DFT results

According to TPSS, Pt₂FePd₅ in I4/mmm has a net moment of 0.67 μB per atom.